Simulation summary

With GGA-PBEsol, we obtain for TaAu (space group P4/mmm) (on the lattice of TaPt) (remark: without LO-TO splitting) a highest-frequency Γ mode without LO–TO splitting of 184 1/cm.
With HSE, we obtain for orthorhombic CuCd (space group #62) (remark: without LO-TO splitting) a highest-frequency Γ mode without LO–TO splitting of 171 1/cm.
Calculations on cubic ordered Mg0.75Zn0.25O (space group #221) (under biaxial strain of +2% in the (001) plane, other dimensions fixed) with HSE06+BSE yield an index of refraction at 589 nm (excitons included) of 1.894.
With GGA-PBEsol, we obtain for monoclinic lithium platinate (space group #12) (uniaxial strain ∥ [100]: +1.5%) a strain energy Es of 1.039 meV per atom and a stress along the uniaxial loading direction (positive for tension) of 2.393 GPa.